Simulation summary

With r2SCAN meta-GGA, we obtain for the (001) facet of NbPtSi (space group Pnma) (slab thickness = 14.7 Å) a surface formation energy of 2.3 J m-2.